Calculated properties

formula, symmetry, method, result
Bi4 La3 Rh3, I-43d, r2SCAN+rVV10, mean Bader charge (La) 1.48 e; mean Bader charge (Rh) -0.96 e; mean Bader charge (Bi) -0.39 e
Al3 Cl12 Ho1, P3112, r2SCAN+rVV10, mean Bader charge (Ho) 2.14 e; mean Bader charge (Al) 2.46 e; mean Bader charge (Cl) -0.79 e
Pd5 Pt1 Se12, C2/m, r2SCAN+rVV10, mean Bader charge (Pd) 0.30 e; mean Bader charge (Pt) 0.16 e; mean Bader charge (Se) -0.14 e
Al1 In5 La1, P4/mmm, r²SCAN, mean Bader charge (La) 1.29 e; mean Bader charge (In) -0.36 e; mean Bader charge (Al) 0.49 e
Ni2 Sc2 Zn1, P4/mbm, r²SCAN, mean Bader charge (Sc) 1.51 e; mean Bader charge (Ni) -1.24 e; mean Bader charge (Zn) -0.54 e
C3H11N11O3, P-1, r2SCAN+rVV10, mean Bader charge (C) 1.24 e; mean Bader charge (H) 0.36 e; mean Bader charge (O) -0.60 e; mean Bader charge (N) -0.53 e
Na3 O8 Tc1 Y3, R-3m, r²SCAN, mean Bader charge (Na) 0.87 e; mean Bader charge (Y) 2.17 e; mean Bader charge (Tc) 2.00 e; mean Bader charge (O) -1.39 e
Ca5 La1 Tl6, Cmmm, r²SCAN, mean Bader charge (Ca) 1.33 e; mean Bader charge (La) 1.30 e; mean Bader charge (Tl) -1.33 e
CsMn(CO3)2, P-1, r2SCAN+U, mean Bader charge (Cs) 0.91 e; mean Bader charge (Mn) 1.93 e; mean Bader charge (C) 2.37 e; mean Bader charge (O) -1.26 e
Sr3PtSn2, Pnma, r²SCAN, mean Bader charge (Sr) 1.34 e; mean Bader charge (Pt) -1.54 e; mean Bader charge (Sn) -1.25 e
In2 S3, Cmc21, r2SCAN+rVV10, mean Bader charge (In) 1.39 e; mean Bader charge (S) -0.93 e
Ac2 I2 Pb1, R-3m, r2SCAN+rVV10, mean Bader charge (Pb) -2.06 e; mean Bader charge (Ac) 1.78 e; mean Bader charge (I) -0.75 e
O10 Pa4 V1, R-3m, r²SCAN, mean Bader charge (Pa) 2.78 e; mean Bader charge (V) 1.88 e; mean Bader charge (O) -1.30 e
Cs1 H1, Cmcm, r2SCAN+rVV10, mean Bader charge (Cs) 0.75 e; mean Bader charge (H) -0.75 e
Co1 La2 N1 Rh1, P4/mmm, r²SCAN, mean Bader charge (La) 1.48 e; mean Bader charge (Co) 0.11 e; mean Bader charge (Rh) -1.47 e; mean Bader charge (N) -1.60 e
F3 Mo1 Na3 O3, R3, r²SCAN, mean Bader charge (Na) 0.90 e; mean Bader charge (Mo) 2.86 e; mean Bader charge (O) -1.05 e; mean Bader charge (F) -0.81 e